DFT results

[HSE06@PBE] Br1 Cl4 Na4 Tl1 (space group No. 166), point defect Br_Cl× (next to 3 Na and 3 Tl), 30-atom simulation cell: computed maximum bandgap in the neighbourhood of the Fermi energy = 4.204 eV, computed highest occupied to lowest unoccupied eigenvalue gap = 4.204 eV
[HSE] Cu2 Ga1 In1 O4 (space group No. 51): computed maximum bandgap in the neighbourhood of the Fermi energy = 1.802 eV, computed highest occupied to lowest unoccupied eigenvalue gap = 1.802 eV
[HSE06@PBE] Al2 Ga3 In1 N6 (space group No. 8): computed maximum bandgap in the neighbourhood of the Fermi energy = 3.047 eV, computed highest occupied to lowest unoccupied eigenvalue gap = 3.047 eV
[DFT-LDA] 3C-SiC (space group F-43m), N substituting for C, 1 in 16: computed maximum bandgap in the neighbourhood of the Fermi energy = 1.153 eV, computed highest occupied to lowest unoccupied eigenvalue gap = 0.000 eV [measured: undoped SiC (β (cubic, 3C), F-43m): band gap = 2.3 eV]